DFT-r2SCAN predicts that tantalum niobium carbide (TaNbC) in C2/m has a worst-axis resistivity scaling figure of merit ρ0 × λ of 26.1 ×10⁻¹⁶ Ω m².
DFT-r2SCAN predicts that niobium ruthenium aluminum boride (Nb5Ru10AlB4) in P4/m has a worst-axis resistivity scaling figure of merit ρ0 × λ of 52.1 ×10⁻¹⁶ Ω m².
DFT-r2SCAN predicts that CuTiTe2 in P21/m has a worst-axis resistivity scaling figure of merit ρ0 × λ of 192 ×10⁻¹⁶ Ω m² and a current spin polarisation P of 49 %.
DFT-r2SCAN gives ordered V3W0.75Mo0.25 in P4/mmm a worst-axis resistivity scaling figure of merit ρ0 × λ of 6.79 ×10⁻¹⁶ Ω m² and a current spin polarisation P of -2 %.
DFT-r2SCAN gives calcium nickel phosphide (Ca2Ni3P4) in P-4m2 a worst-axis resistivity scaling figure of merit ρ0 × λ of 19.7 ×10⁻¹⁶ Ω m².
DFT-r2SCAN gives SrPdIn intermetallic in Pnma a worst-axis resistivity scaling figure of merit ρ0 × λ of 32.6 ×10⁻¹⁶ Ω m².
DFT-r2SCAN gives NiAl3 (nickel trialuminide) in Cmcm a worst-axis resistivity scaling figure of merit ρ0 × λ of 14.9 ×10⁻¹⁶ Ω m².
DFT-r2SCAN predicts that V4NiRu5 intermetallic in P4/mmm has a worst-axis resistivity scaling figure of merit ρ0 × λ of 26.8 ×10⁻¹⁶ Ω m² and a current spin polarisation P of 6 %.
DFT-r2SCAN predicts that Sr2Ag2Sn in C2/c has a worst-axis resistivity scaling figure of merit ρ0 × λ of 129 ×10⁻¹⁶ Ω m².
DFT-r2SCAN predicts that Ti4PdIn intermetallic in P4/mmm has a worst-axis resistivity scaling figure of merit ρ0 × λ of 26.8 ×10⁻¹⁶ Ω m².
DFT-r2SCAN predicts that SrAg10In2 intermetallic in Fmmm has a worst-axis resistivity scaling figure of merit ρ0 × λ of 18.8 ×10⁻¹⁶ Ω m².
DFT-r2SCAN predicts that Sr2Au2Al3 intermetallic in C2/m has a worst-axis resistivity scaling figure of merit ρ0 × λ of 26.5 ×10⁻¹⁶ Ω m².
DFT-r2SCAN gives YAu4Sn intermetallic in P6/mmm a worst-axis resistivity scaling figure of merit ρ0 × λ of 22.4 ×10⁻¹⁶ Ω m².
DFT-r2SCAN predicts that W2Rh3Ir3 intermetallic in Pm has a worst-axis resistivity scaling figure of merit ρ0 × λ of 12.9 ×10⁻¹⁶ Ω m².
DFT-r2SCAN gives EuMgCd intermetallic in P-62m a worst-axis resistivity scaling figure of merit ρ0 × λ of 26.0 ×10⁻¹⁶ Ω m² and a current spin polarisation P of -28 %.
DFT-r2SCAN gives zirconium lead phosphide (Zr5Pb3P) in P63/mcm a worst-axis resistivity scaling figure of merit ρ0 × λ of 33.8 ×10⁻¹⁶ Ω m².